## La2CoAl8 (space group P4/mmm)
DFT (r2SCAN) results
magnitude of the Co quadrupole coupling constant: 18.0 MHz
highest NQR transition frequency for Co: 3.85 MHz

## CaLa2Mg9 (space group R-3m)
DFT (r2SCAN) results
magnitude of the La quadrupole coupling constant: 28.0 MHz
highest NQR transition frequency for La: 6.00 MHz

## GdIn (space group P4/mmm)
DFT (r2SCAN) results
magnitude of the In quadrupole coupling constant: 279 MHz
highest NQR transition frequency for In: 46.5 MHz

## HHfISe (space group R3m)
r2SCAN+rVV10 results
magnitude of the I quadrupole coupling constant: 225 MHz
highest NQR transition frequency for I: 67.5 MHz

## CoLa (space group R-3m)
r2SCAN+rVV10 results
magnitude of the Co quadrupole coupling constant: 45.9 MHz
highest NQR transition frequency for Co: 9.84 MHz

## Al2BRu2Y (space group P4/mmm)
DFT (r2SCAN) results
magnitude of the B quadrupole coupling constant: 1.53 MHz
highest NQR transition frequency for B: 0.765 MHz

## Sc2InN (space group Cmcm)
DFT (r2SCAN) results
magnitude of the N quadrupole coupling constant: 0.100 MHz
highest NQR transition frequency for N: 0.079 MHz

## Ba4CuRuZn2 (space group P-6m2)
r2SCAN+rVV10 results
magnitude of the Cu quadrupole coupling constant: 24.6 MHz
highest NQR transition frequency for Cu: 12.3 MHz

## Co2MnIn (space group P4/mmm)
DFT (r2SCAN) results
magnitude of the Mn quadrupole coupling constant: 11.4 MHz
highest NQR transition frequency for Mn: 3.41 MHz
In-site V_zz: -3.68 ×10²¹ V/m²
η of the EFG at In: 0.00
magnitude of the In quadrupole coupling constant: 68.8 MHz
highest NQR transition frequency for In: 11.5 MHz

## B4CaCr3O12 (space group R32)
r2SCAN+U results
magnitude of the Cr quadrupole coupling constant: 13.9 MHz
highest NQR transition frequency for Cr: 7.07 MHz

## MoRuP (space group P-62m)
DFT (r2SCAN) results
magnitude of the Ru quadrupole coupling constant: 53.1 MHz
highest NQR transition frequency for Ru: 15.9 MHz

## AsCHfNb (space group P63mc)
DFT (r2SCAN) results
magnitude of the As quadrupole coupling constant: 29.8 MHz
highest NQR transition frequency for As: 14.9 MHz

## CuF20Sb2Xe4 (space group I-4)
r2SCAN+U+rVV10 results
magnitude of the Xe quadrupole coupling constant: 702 MHz
highest NQR transition frequency for Xe: 351 MHz

## ScMgZn3 (space group Cmcm)
DFT (r2SCAN) results
magnitude of the Mg quadrupole coupling constant: 2.27 MHz
highest NQR transition frequency for Mg: 0.678 MHz

## Ba2Ga3Zn2 (space group C2/m)
DFT (r2SCAN) results
magnitude of the Zn quadrupole coupling constant: 15.8 MHz
highest NQR transition frequency for Zn: 4.33 MHz

## Al2GaNb (space group I-4m2)
DFT (r2SCAN) results
magnitude of the Ga quadrupole coupling constant: 8.30 MHz
highest NQR transition frequency for Ga: 4.15 MHz

## AlAuV2 (space group I4/mmm)
DFT (r2SCAN) results
magnitude of the Al quadrupole coupling constant: 7.05 MHz
highest NQR transition frequency for Al: 2.12 MHz

## CaRuSi (space group P4/nmm)
DFT (r2SCAN) results
magnitude of the Ru quadrupole coupling constant: 110 MHz
highest NQR transition frequency for Ru: 33.0 MHz
Si-site V_zz: 1.15 ×10²¹ V/m²
η of the EFG at Si: 0.00

## CrTaNbO6 (space group P42nm)
r2SCAN+U results
magnitude of the Ta quadrupole coupling constant: 641 MHz
highest NQR transition frequency for Ta: 137 MHz
Nb-site V_zz: 5.63 ×10²¹ V/m²
η of the EFG at Nb: 0.70
magnitude of the Nb quadrupole coupling constant: 43.6 MHz
highest NQR transition frequency for Nb: 6.97 MHz

## Nb3S6V (space group P6322)
DFT (r2SCAN) results
magnitude of the S quadrupole coupling constant: 4.06 MHz
highest NQR transition frequency for S: 2.03 MHz

## Cl4H2Mn (space group C2/m)
r2SCAN+U+rVV10 results
magnitude of the H quadrupole coupling constant: 0.125 MHz
highest NQR transition frequency for H: 0.095 MHz

## GeInLaS4 (space group P21)
r2SCAN+rVV10 results
magnitude of the In quadrupole coupling constant: 81.0 MHz
highest NQR transition frequency for In: 12.8 MHz
Ge-site V_zz: -2.79 ×10²¹ V/m²
η of the EFG at Ge: 0.60
magnitude of the Ge quadrupole coupling constant: 13.2 MHz
highest NQR transition frequency for Ge: 2.13 MHz

## BCo3GeY (space group P6/mmm)
DFT (r2SCAN) results
magnitude of the Ge quadrupole coupling constant: 48.7 MHz
highest NQR transition frequency for Ge: 8.12 MHz
B-site V_zz: -0.23 ×10²¹ V/m²
η of the EFG at B: 0.00
magnitude of the B quadrupole coupling constant: 0.226 MHz
highest NQR transition frequency for B: 0.113 MHz

## ScAsTe (space group Pnma)
DFT (r2SCAN) results
magnitude of the As quadrupole coupling constant: 185 MHz
highest NQR transition frequency for As: 93.8 MHz
Te-site V_zz: 5.13 ×10²¹ V/m²
η of the EFG at Te: 0.53

## O8PdS2Sr (space group R-3)
DFT (r2SCAN) results
magnitude of the S quadrupole coupling constant: 0.444 MHz
highest NQR transition frequency for S: 0.222 MHz

## CaPd9Sr2 (space group R-3m)
DFT (r2SCAN) results
magnitude of the Ca quadrupole coupling constant: 3.00 MHz
highest NQR transition frequency for Ca: 0.644 MHz

## N3S3F3 (thiazyl fluoride trimer) (space group R-3)
r2SCAN+rVV10 results
magnitude of the S quadrupole coupling constant: 41.4 MHz
highest NQR transition frequency for S: 21.4 MHz
F-site V_zz: 23.1 ×10²¹ V/m²
η of the EFG at F: 0.03

## Ca2La2PdPt2 (space group C2/m)
DFT (r2SCAN) results
magnitude of the La quadrupole coupling constant: 23.9 MHz
highest NQR transition frequency for La: 5.05 MHz
Pd-site V_zz: -11.4 ×10²¹ V/m²
η of the EFG at Pd: 0.44
magnitude of the Pd quadrupole coupling constant: 181 MHz
highest NQR transition frequency for Pd: 52.6 MHz

## N2ThZn (space group R-3m)
DFT (r2SCAN) results
magnitude of the Th quadrupole coupling constant: 4513 MHz
highest NQR transition frequency for Th: 1354 MHz
N-site V_zz: 3.29 ×10²¹ V/m²
η of the EFG at N: 0.00
magnitude of the N quadrupole coupling constant: 1.63 MHz
highest NQR transition frequency for N: 1.22 MHz

## La2MnNi9 (space group P4/mmm)
DFT (r2SCAN) results
magnitude of the Mn quadrupole coupling constant: 3.72 MHz
highest NQR transition frequency for Mn: 1.12 MHz

## MgV4AlC2 (space group P-6m2)
DFT (r2SCAN) results
magnitude of the Al quadrupole coupling constant: 13.1 MHz
highest NQR transition frequency for Al: 3.92 MHz
C-site V_zz: 0.18 ×10²¹ V/m²
η of the EFG at C: 0.00

## C4HClN2S2 (space group P21/c)
r2SCAN+rVV10 results
magnitude of the Cl quadrupole coupling constant: 71.4 MHz
highest NQR transition frequency for Cl: 35.8 MHz